{"formula": "trirutile-type LiNbMoO6", "xc": "HSE06", "calculated band-gap energy [eV]": 3.49}
{"formula": "orthorhombic perovskite neodymium gallate", "xc": "HSE06", "remark": "4f levels left out", "calculated band-gap energy [eV]": 5.55, "measured": "band gap = 3.8 eV (single crystal)"}
{"formula": "Ba7Ir2O13", "sg": "P1, triclinic", "xc": "HSE06", "calculated band-gap energy [eV]": 1.94}
{"formula": "BaSrI4", "sg": "P212121", "xc": "HSE06", "calculated band-gap energy [eV]": 4.83}
{"formula": "RbYSn2O6", "sg": "P21/c", "xc": "r2SCAN+rVV10", "calculated band-gap energy [eV]": 1.89}
{"formula": "CsHf8Ti16C16S12", "sg": "P-6m2, hexagonal", "xc": "r2SCAN", "calculated band-gap energy [eV]": 0.00}
{"formula": "Pb5V3O12F", "sg": "P-1", "case": "no spin", "xc": "r2SCAN+U", "calculated band-gap energy [eV]": 3.17}
{"formula": "NbSeS", "sg": "P321", "xc": "r2SCAN+rVV10", "calculated band-gap energy [eV]": 0.00}
{"formula": "Al2GeTe2", "sg": "P3m1, trigonal", "xc": "HSE06", "calculated band-gap energy [eV]": 1.32}
{"formula": "Sr7HgSc16Se32", "sg": "P1", "xc": "HSEsol", "calculated band-gap energy [eV]": 1.76}
{"formula": "LiZn3GaO5", "sg": "Pna21, orthorhombic", "xc": "HSE06", "calculated band-gap energy [eV]": 3.25}
{"formula": "Ge3As4", "sg": "P-43m, cubic", "xc": "HSE06", "calculated band-gap energy [eV]": 0.64}